crystal; symmetry; theory; remark; Pugh's ratio B/G; compressional wave velocity [km/s]; transverse sound velocity [km/s]; mean acoustic wave velocity [km/s]; Debye temperature (ΘD) [K]; amorphous limit of the lattice thermal conductivity [W m⁻¹ K⁻¹]
BiGaSeO6; P-31c; r2SCAN; -; 2.13; 6.10; 3.28; 3.66; 476; 1.3
MnSnGeO6; P42nm; r2SCAN+U; -; 1.90; 7.98; 4.44; 4.94; 678; 2.0
SrHf(BO3)2; R-3; r2SCAN; -; 2.22; 5.85; 3.11; 3.47; 450; 1.3
Ba2Zn2ClF7; P2_1/m; r2SCAN; -; 2.28; 4.54; 2.39; 2.67; 317; 0.82
chalcopyrite CuBSe2; I-42d; r2SCAN; -; 1.80; 5.46; 3.08; 3.43; 398; 0.98
Ca2Mg3Ir2; C2/m; r2SCAN; metallic, and in good metals electrons carry most of the heat; 2.00; 4.21; 2.30; 2.57; 275; 0.63
Y6PTe5; C2/m; r2SCAN+rVV10; metallic, and in good metals electrons carry most of the heat; 1.92; 4.33; 2.40; 2.68; 262; 0.55
Ba3As2O6; P-1; r2SCAN; -; 2.28; 3.97; 2.09; 2.33; 261; 0.64
Ti4GaSi7; I-4m2; r2SCAN; metallic, and in good metals electrons carry most of the heat; 1.18; 8.10; 5.11; 5.62; 689; 1.7
ZrBr3; P6_3/mcm; r2SCAN+rVV10; -; 1.48; 2.64; 1.58; 1.75; 166; 0.33
BaPd2SnS4; I-42m; r2SCAN; metallic, and in good metals electrons carry most of the heat; 2.84; 4.21; 2.06; 2.32; 243; 0.58
BaLa2Te4; Cmcm; r2SCAN+rVV10; -; 2.43; 3.30; 1.70; 1.90; 167; 0.32
CaFe2(SeO3)4; P1; r2SCAN+U; -; 1.93; 4.86; 2.69; 3.00; 374; 1.0
C6H6BrCdNO3; P-1; r2SCAN+rVV10; -; 2.95; 3.18; 1.53; 1.73; 226; 0.67
MgPt2Au; P4/mmm; r2SCAN; metallic, and in good metals electrons carry most of the heat; 2.79; 4.02; 1.98; 2.22; 264; 0.71
LaGa2Sb; P4/mmm; r2SCAN; metallic, and in good metals electrons carry most of the heat; 1.58; 4.00; 2.34; 2.60; 267; 0.58
SrSn2P2; P-3m1; r2SCAN+rVV10; -; 1.51; 3.74; 2.21; 2.45; 243; 0.50
thortveitite-type Cd2V2O7; -; r2SCAN; -; 3.18; 5.36; 2.52; 2.84; 350; 0.99
Cu2HgGeTe3S; Cm; r2SCAN+rVV10; -; 2.53; 3.70; 1.88; 2.11; 212; 0.48
MnCoP2; Pmc21; r2SCAN; metallic, and in good metals electrons carry most of the heat; 1.29; 7.29; 4.50; 4.97; 652; 1.8
SrIrGeSi2; I4mm; r2SCAN; metallic, and in good metals electrons carry most of the heat; 2.10; 4.93; 2.66; 2.97; 333; 0.81
Sm3AuO6; P-1; r2SCAN; -; 2.38; 5.09; 2.64; 2.96; 362; 0.97
Sr11InSb9; Iba2; r2SCAN+rVV10; -; 1.48; 3.65; 2.17; 2.41; 221; 0.42
MgTiPd2; P4/mmm; r2SCAN; metallic, and in good metals electrons carry most of the heat; 3.71; 4.44; 1.97; 2.23; 263; 0.73